1. ordered inverse spinel zinc orthostannate (space group #91): the study of doping limits (r2SCAN, against HSE06's band edges) p-type doping limit above the valence-band top 1.63 eV, n-type doping limit below the conduction-band bottom -0.682 eV
2. Zn2GaO2N (space group #36): the study of doping limits (r2SCAN+rVV10, against HSE06's band edges) p-type doping limit above the valence-band top 1.91 eV, n-type doping limit below the conduction-band bottom -0.645 eV
3. Ag2HgSnTe2Se2 (space group #1): the study of doping limits (r2SCAN+rVV10, against HSE06's band edges) p-type doping limit above the valence-band top 0.20 eV, n-type doping limit below the conduction-band bottom 0.00 eV, lower doping limit 0.00 eV
4. KCuTe (space group #194): the study of doping limits (r2SCAN+rVV10, against HSE06's band edges) p-type doping limit above the valence-band top -1.33 eV, n-type doping limit below the conduction-band bottom 1.29 eV
5. Cu2BeGeS4 (space group #82): the study of doping limits (r2SCAN, against HSE06's band edges) p-type doping limit above the valence-band top 0.08 eV, n-type doping limit below the conduction-band bottom 1.02 eV
6. ZrNF (zirconium nitride fluoride) (space group #14): the study of doping limits (r2SCAN, against HSE06's band edges) p-type doping limit above the valence-band top 1.29 eV
7. ZnAlAsS (space group #31): the study of doping limits (r2SCAN+rVV10, against HSE06's band edges) p-type doping limit above the valence-band top 0.30 eV, n-type doping limit below the conduction-band bottom 0.94 eV, lower doping limit 0.30 eV
8. Ba2SrMoO6 (space group P21/c): the study of doping limits (r2SCAN, against HSE06's band edges) p-type doping limit above the valence-band top 1.79 eV
9. α-lanthanum metaborate: the study of doping limits (r2SCAN, against HSE06's band edges) p-type doping limit above the valence-band top 1.28 eV
10. PbNb2O6 (lead metaniobate) (space group #12): the study of doping limits (r2SCAN, against HSE06's band edges) p-type doping limit above the valence-band top 0.98 eV, n-type doping limit below the conduction-band bottom 0.46 eV
11. Ag2HgGeTe4 (space group I-42m): the study of doping limits (r2SCAN+rVV10, against HSE06's band edges) p-type doping limit above the valence-band top -0.01 eV, n-type doping limit below the conduction-band bottom -0.067 eV
12. HfTeO5 (space group #9): the study of doping limits (r2SCAN, against HSE06's band edges) p-type doping limit above the valence-band top 1.48 eV, n-type doping limit below the conduction-band bottom 0.52 eV
13. MgHg2Cd2Te5 (space group #8): the study of doping limits (r2SCAN+rVV10, against HSE06's band edges) p-type doping limit above the valence-band top -0.01 eV, n-type doping limit below the conduction-band bottom -0.09 eV, higher doping limit -0.01 eV
14. wurtzite-stannite copper cadmium germanium sulfide (space group #31): the study of doping limits (r2SCAN, against HSE06's band edges) p-type doping limit above the valence-band top 0.17 eV, n-type doping limit below the conduction-band bottom 0.61 eV
15. tetradymite-type Sb2Te2Se (space group #166): the study of doping limits (r2SCAN+rVV10, against HSE06's band edges) p-type doping limit above the valence-band top -0.20 eV, n-type doping limit below the conduction-band bottom 0.10 eV
16. defect chalcopyrite zinc aluminum telluride: the study of doping limits (r2SCAN+rVV10, against HSE06's band edges) p-type doping limit above the valence-band top 0.50 eV, n-type doping limit below the conduction-band bottom 0.59 eV
17. BaZnGeSe4 (space group #40): the study of doping limits (r2SCAN, against HSE06's band edges) p-type doping limit above the valence-band top 0.50 eV, n-type doping limit below the conduction-band bottom 0.32 eV, higher doping limit 0.50 eV
18. Zn2HfO4 (space group P4122): the study of doping limits (r2SCAN, against HSE06's band edges) p-type doping limit above the valence-band top 1.85 eV, n-type doping limit below the conduction-band bottom 0.71 eV, lower doping limit 0.71 eV
19. Cd2ZnTe2Se (space group #44): the study of doping limits (r2SCAN, against HSE06's band edges) p-type doping limit above the valence-band top -0.43 eV, n-type doping limit below the conduction-band bottom -0.38 eV, higher doping limit -0.38 eV
20. Ag2MgGeTe4 (space group #82): the study of doping limits (r2SCAN, against HSE06's band edges) p-type doping limit above the valence-band top 0.10 eV, n-type doping limit below the conduction-band bottom 0.437 eV
21. MgIn2Te2S2 (space group #166): the study of doping limits (r2SCAN+rVV10, against HSE06's band edges) p-type doping limit above the valence-band top 1.30 eV
22. Hg4SeS3 (space group #31): the study of doping limits (r2SCAN+rVV10, against HSE06's band edges) p-type doping limit above the valence-band top 0.06 eV
23. MgBe2Te3 (space group #36): the study of doping limits (r2SCAN+rVV10, against HSE06's band edges) p-type doping limit above the valence-band top -0.44 eV, n-type doping limit below the conduction-band bottom 1.05 eV
24. Ba4In6O13 (space group #45): the study of doping limits (r2SCAN, against HSE06's band edges) p-type doping limit above the valence-band top 0.13 eV
25. Mg2SnGeN4 (space group #7): the study of doping limits (r2SCAN+rVV10, against HSE06's band edges) p-type doping limit above the valence-band top 1.20 eV, n-type doping limit below the conduction-band bottom 0.18 eV
26. Hf3GeO8 (space group #121): the study of doping limits (r2SCAN, against HSE06's band edges) p-type doping limit above the valence-band top 1.51 eV
27. Ba3In2O5ClF (space group I4mm): the study of doping limits (r2SCAN, against HSE06's band edges) p-type doping limit above the valence-band top 0.67 eV, n-type doping limit below the conduction-band bottom 0.28 eV
28. CsSrP (space group #62): the study of doping limits (r2SCAN, against HSE06's band edges) p-type doping limit above the valence-band top 0.39 eV, n-type doping limit below the conduction-band bottom 0.26 eV, lower doping limit 0.26 eV
29. Cd4ZnS5 (space group #82): the study of doping limits (r2SCAN, against HSE06's band edges) p-type doping limit above the valence-band top 0.00 eV, n-type doping limit below the conduction-band bottom -0.75 eV
30. Sr3Ga2N4 (space group C2/c): the study of doping limits (r2SCAN, against HSE06's band edges) p-type doping limit above the valence-band top 0.58 eV, n-type doping limit below the conduction-band bottom 0.56 eV, lower doping limit 0.56 eV
31. Hg3BeTe4 (space group #121): the study of doping limits (r2SCAN+rVV10, against HSE06's band edges) p-type doping limit above the valence-band top -0.53 eV, n-type doping limit below the conduction-band bottom 0.07 eV, lower doping limit -0.53 eV
32. BaTa2O6 (space group Pbam): the study of doping limits (r2SCAN, against HSE06's band edges) p-type doping limit above the valence-band top 1.09 eV, n-type doping limit below the conduction-band bottom -0.27 eV